| formula | symmetry | case | functional | remark | result | experiment |
|---|---|---|---|---|---|---|
| Pb6S5Te | C2/m | - | sX-LDA | - | calculated direct band gap 0.555 eV | - |
| orthorhombic Al5 Nb1 Ru6 | Immm | (001) facet, 12.7 Å film | DFT (PBEsol) | - | surface formation energy 2.53 J/m^2 | - |
| monoclinic lutetium niobate | C2/m | (001) facet, 20.2 Å film | hybrid DFT (HSE06) | - | mean distance to the closest neighbouring atom 1.944 Å; film thickness (nucleus to nucleus) 20.00 Å; separation of the closest pair of atoms 1.698 Å | - |
| wurtzite indium arsenide | - | - | hybrid DFT (HSE06) | - | length of lattice vector a 4.311 Å; unit-cell edge length c 7.077 Å; ρ_calc 5.531 g cm⁻³; mean distance to the closest neighbouring atom 2.643 Å; average distance between In and its 4 nearest neighbours 2.645 Å | a = 4.274 Å (wurtzite); InAs (F-43m): density 5.66 g/cm³ (given as specific gravity) |
| tetragonal Co1 Rh8 | I4/mmm | (001) facet, 5.6 Å film | DFT (PBEsol) | not the ground state | vacuum work function 5.04 eV | - |
| Au2Cu3 | Immm | (001) surface, 14.6 Å film | hybrid DFT (HSE06) | - | calculated electronic band gap 0.00 eV | - |
| cubic Al1 Cu1 In4 O8 | F4̄3m | neutral hydrogen at an interstitial site (Hᵢ), 28-atom cell, from the pure elements | DFT (PBEsol) | - | energy of formation 0.07 eV | - |
| BeAg2SnTeS3 | P1 | - | DFT (r2SCAN) | - | E_form -0.45 eV atom⁻¹ | - |